DFT results

| Formula | Space group | System | Method | Density of electronic states g(E) within roughly 0.4 eV on either side of the Fermi level [states/eV per atom] |
|---|---|---|---|---|
| Mo1 P3 Ta1 W1 | P3m1, trigonal | neutral antisite W on the Ta sublattice, calculated in a cell of 24 atoms | DFT (r2SCAN) | 0.398 |